Calculations on a (001)-oriented surface of Al1 Ir4 Sc3 in Pmmm with DFT-r2SCAN yield an E<sub>surf</sub> of 2.13 J/m². Calculations on Al4 S1 Se3 in P6<sub>3</sub>mc with r2SCAN+rVV10 yield a net magnetic moment μ of 0.00 Bohr magnetons per atom. Calculations on Ag2 Cd1 Se1 Sn1 Te3 in Cm (temperature: 300) with DFT-PBEsol yield a τ<sub>4ph</sub>⁻¹/τ<sub>tot</sub>⁻¹ of heat-carrying modes (300 K, BTE, PBEsol) of 28.7 % and a PBEsol BTE phonon MFP at 50% thermal conductivity accumulation at 300 K of 72.2 nm. Calculations on La3 Ni1 Si3 in Imm2 with DFT-r2SCAN yield a 1/α at 30.4 nm (TDDFT) of 41.3 nm, a 1/α at 58.4 nm (TDDFT) of 14.6 nm, a reflectivity at 30.4 nm (TDDFT) of 0.89 %, a reflectivity at 58.4 nm (TDDFT) of 2.8 % and an attenuation length at λ = 30.4 nm normalized to its value at λ = 58.4 nm of 2.8. Calculations on RbDy2Cl7 in Pnma with r2SCAN+rVV10 yield a shear modulus μ of 9 GPa and a modulus of elasticity in tension of 24 GPa. Calculations on Cd1 Mg2 Te5 Zn2 in I-4m2 (temperature: 300) with DFT-HSE06 yield a BTE-predicted c-direction phonon thermal conductivity κ<sub>ph</sub> at 300 K in HSE06 of 4.41 W m-1 K-1. With r2SCAN+DMFT at 600 K with a fixed double counting, paramagnetic, with an assumed rate for phonons, we obtain for Mn1 Rh4 in I4/m a dc resistivity ρ at T = 600 K (DMFT) of 48 μΩ·cm and a S (DMFT, 600 K) of 5.7 uV/K. Calculations on BaCu2SiS4 in I-42m with r2SCAN+rVV10 yield a formation energy from the elements of -1.05 eV atom⁻¹. With anisotropic Eliashberg theory in r2SCAN, we obtain for Ba2 Pt1 in R-3m an anisotropic Migdal–Eliashberg critical temperature T<sub>c</sub> calculated with r²SCAN of 0.0 K. Calculations on NaAlS2 in I-42d with DFT-HSE06 yield a calculated E<sub>g</sub> (direct) of 4.77 eV. With phonons at Γ and the response to a field (r2SCAN+rVV10), we obtain for tetradymite (Bi<sub>2</sub>Te<sub>2</sub>S) an ε<sub>static</sub> as supplied to AMSET of 59.8 and an effective energy of the polar optical phonons of 23 meV. Calculations on HfNb2C3 in P-3m1 with DFT-r2SCAN yield a crystallographic density D<sub>x</sub> of 9.53 g/cm^3, a formation energy with respect to competing phases of -3 meV per atom and a total DOS at the Fermi energy of 0.25 per eV per atom. With r2SCAN+U, we obtain for Ni1 O6 Te1 Ti1 in P4<sub>2</sub>nm (temperature: 300) (remark: without scattering by spins) a largest eigenvalue of κ<sub>lat</sub> (r2SCAN+U, phonon BTE, T = 300 K) of 16.05 W m-1 K-1, an average lattice thermal conductivity of the isotopically pure crystal at 300 K (BTE, r2SCAN+U) of 16.19 W m-1 K-1, a BTE-calculated LTC along the a axis at 300 K using r2SCAN+U of 16.05 W m-1 K-1, a lattice thermal conductivity along the b axis at 300 K (BTE, r2SCAN+U) of 16.05 W m-1 K-1 and a c-axis lattice thermal conductivity at 300 K from the Boltzmann transport equation with r2SCAN+U of 15.57 W m-1 K-1. Calculations on Pd1 Te2 in P-3m1 with r2SCAN+rVV10 yield a crystallographic density D<sub>x</sub> of 8.18 g/cm^3, a formation energy with respect to competing phases of -52 meV per atom, a cohesive energy (E<sub>coh</sub>) of 3.50 eV atom⁻¹ and a total DOS at the Fermi energy of 0.47 per eV per atom. In experiments on it, the density is 8.3 g/cm³ (Cd(OH)2 (C6) type, single crystal, X-ray density). With r2SCAN with independent particles and HSEsol's gap, we obtain for Cd1 Te3 Zn2 in Cc (gap: own, wavelength: 589, thickness: 500) a variation of the optical absorption onset with polarisation of 0.01 eV, an optical absorption coefficient α at 589 nm of 2.21 per μm, a photovoltaic efficiency limit for an absorber thickness of 500 nm of 22.1 % and an ε<sub>∞</sub> (IPA) of 7.49. Calculations on orthorhombic perovskite YCoO<sub>3</sub> with DFT-r2SCAN (remark: with a line 95% as strong at 422 cm⁻¹) yield a wavenumber of the strongest IR band of 582 cm-1.